Al<sub>4</sub>Te<sub>3</sub>S<sub>3</sub> (#8); hybrid DFT (HSE06); calculated band gap: 3.19 eV
NaHg<sub>2</sub>GaS<sub>4</sub> (#121), +0.75% biaxial strain in the (001) plane; MACE-MPA-0+D3(BJ) (machine-learned potential); E<sub>strain</sub>: 0.229 meV/atom; average in-plane normal stress (+ tensile, − compressive): 0.204 GPa
Co<sub>7</sub>In (#225), at 5 GPa; PBEsol+DMFT; calculated band gap: 0.00 eV
Sc<sub>2</sub>CuAgO<sub>4</sub> (#187); DFT (r2SCAN); D<sub>calc</sub>: 5.059 g/cm3; average nearest-neighbour interatomic distance: 1.994 Å; length of lattice vector a: 3.218 Å; c lattice constant: 11.90 Å; mean distance between the scandium site and the 6 closest atoms: 2.122 Å
Pb<sub>5</sub>Sn<sub>2</sub>S<sub>7</sub> (#12), at 2 GPa; DFT (r2SCAN) (remark: doubtful: the gap is so narrow that the bands may be crossed or inverted); calculated band gap: 0.13 eV
Al<sub>2</sub>GaP<sub>2</sub>As (#107); MACE-MPA-0 (machine-learned potential); lowest ω<sub>opt</sub>(Γ) (< 0 if imaginary): 59.95 1/cm
W<sub>3</sub>TaS<sub>2</sub>Se<sub>4</sub>Te<sub>2</sub> (#156), P3m1 order with 0% unlike pairs; rev-vdW-DF2; cell volume per atom: 21.3 Å³ per atom
Cu<sub>2</sub>SnTe<sub>3</sub> (#9), -2% uniaxial strain along [001]; DFT-PBEsol; density of states within about 0.4 eV of the Fermi energy: 0.257 states/eV per atom; E<sub>strain</sub>: 2.093 meV/atom; uniaxial tensile stress (negative in compression): -1.129 GPa
In<sub>2</sub>CF<sub>2</sub> (#164); DFT (r2SCAN); calculated band gap: 0.00 eV
Ba<sub>3</sub>MoN<sub>3</sub> (#63); GAM; cell volume per atom: 23.7 Å³ per atom
CoNi<sub>6</sub>Cu<sub>5</sub> (#71); DFT-PBEsol; cell volume per atom: 10.7 Å³ per atom
GdCoGe<sub>3</sub> (#107); LDA+U; density of states within about 0.2 eV of the Fermi energy: 0.327 states/eV per atom; near-E<sub>F</sub> spin polarization: 1.22 %; max. atomic spin moment m<sub>s</sub>: 6.910 Bohr magnetons
Co<sub>3</sub>Ni<sub>5</sub> (#119), on the lattice of Rh3Ni5; DFT-PBEsol; bulk modulus B: 128 GPa
LiH<sub>4</sub>PCO<sub>3</sub> (#14); r²SCAN+D3(BJ); minimum first-shell coordination distance d<sub>min</sub> of H: 0.999 Å; maximum first-shell H–neighbour separation r<sub>max</sub>: 1.090 Å
CoPt2Cu3 (Pmmm), +1% biaxial strain in the (001) plane; WC; density of states within about 0.2 eV of the Fermi energy: 0.715 states/eV per atom; near-E<sub>F</sub> spin polarization: -48.95 %; max. atomic spin moment m<sub>s</sub>: 1.891 Bohr magnetons
In2AuSb (Amm2); DFT-PBEsol; length of lattice vector a: 4.356 Å; cell parameter along the b axis: 5.677 Å; c lattice constant: 8.289 Å; D<sub>calc</sub>: 8.884 g/cm3; average nearest-neighbour interatomic distance: 2.768 Å